Computed values

According to GGA-PBE, a neutral hydrogen interstitial defect (Hᵢ) in ordered Sn₀.₂₅Ge₀.₇₅ (space group No. 156) (36-atom cell) has a density of states within about 0.4 eV of the Fermi level of 0.146 states/eV per atom.
According to optB88-vdW, BaPtSb (space group P-6m2) (remark: doubtful) has a density of states within about 0.4 eV of the Fermi level of 0.555 states/eV per atom.